According to r2SCAN+rVV10, Ta3NbB4S2 [P3m1] (no spin) has a theoretical bandgap energy of 0.0 eV.

According to HSEsol, P2Rb2Si [Ibam, no. 72] has a theoretical bandgap energy of 1.9 eV.

According to r2SCAN+rVV10, Tl3Hg2Sc2F11 (thallium mercury scandium fluoride) [Cmmm, no. 65] (non-spin-polarized) has a calculated density of 6.56 g/cc and an E_coh per atom of 4.30 eV/atom.

According to HSE06 with spin-orbit coupling, Li2CuSb (lithium copper antimonide) [F-43m, no. 216] has an offset of the smallest direct gap above the band gap from the HSE06 hybrid functional with spin-orbit interaction of 1.00 eV.

At the r2SCAN+U level, MnBr2 (manganese bromide) [P-3m1, no. 164] shows a site magnetic moment (max.) of 4.58 μB, a saturation magnetisation μ_0M_s of 0.00 T and a ferromagnetic stabilization energy relative to the lowest competing magnetic order of -1 meV per magnetic atom. Experimentally, it has an ordered moment of 5 μB (CdI2 type, for Mn).

At the r2SCAN level, intermetallic Zr5Cu3 [P63/mcm, no. 193] shows a cell volume per atom of 19 Å³ per atom.

According to r2SCAN, F2Mn2O [Cc, no. 9] has a cell volume per atom of 12 Å³ per atom.

According to r2SCAN+rVV10, Bi2MnO3F3 [Cc] has a site magnetic moment (max.) of 3.17 μB, a saturation magnetisation μ_0M_s of 0.00 T and a ferromagnetic stabilization energy relative to the lowest competing magnetic order of -1 meV per magnetic atom.

At the HSEsol level, NaMg2AlTe4 [I-4] shows a net spin moment of 0.0 Bohr magnetons per atom.

According to r2SCAN+U, As2Fe3O12Sb [P2/c, no. 13] has a site magnetic moment (max.) of 4.01 μB, a saturation magnetisation μ_0M_s of 0.00 T and a ferromagnetic stabilization energy relative to the lowest competing magnetic order of -21 meV per magnetic atom.

According to PBEsol, harmonic, ThSi2-type BaGe2 [I41/amd, no. 141] has a lowest non-acoustic phonon frequency at Γ using the PBEsol functional (negative values denote imaginary modes) of 54 1/cm, an ω_max(Γ) (PBEsol, no NAC) of 228 1/cm, a minimum phonon wavenumber over wave vectors that double the unit cell (DFT-PBEsol, negative when imaginary) of 40 1/cm, a largest imaginary phonon frequency from PBEsol (shown as negative, 0 if none) of 0 1/cm, an ω_max (PBEsol phonons) of 228 1/cm and a PBEsol mean phonon frequency ⟨ω⟩ of 109 1/cm.

At the r2SCAN+rVV10 level, NiHf2Te2 [P63/mmc] shows a site magnetic moment (max.) of 0.14 μB, a saturation magnetisation μ_0M_s of 0.08 T, an absolute value of the spin polarization at EF of 27 % and a ferromagnetic stabilization energy relative to the lowest competing magnetic order of 34 meV per magnetic atom.

According to PBE, Ge2O10Sn3 [P21/c, no. 14] (compare: mixture) has a volume per atom (PBE) of 11.23 Å³ per atom and a formation energy ΔEf at the Perdew–Burke–Ernzerhof level of -1.546 eV/atom.

According to AFQMC on cohesion (with the RPA's size correction), akimotoite (MgSiO3) [R-3] has an auxiliary-field QMC cohesive energy E_coh of 5.94 eV/atom and a proportion of the cohesion energy arising from correlation effects of 32 %.

According to HSE06, AuInS2 [R-3m] has a theoretical direct band gap of 2.11 eV.

At the r2SCAN level, I2MgO6 [P21, no. 4] shows a calculated density of 4.62 g/cc, an E_compound − E_competing phases of -116 meV atom⁻¹ and an E_coh per atom of 3.34 eV/atom.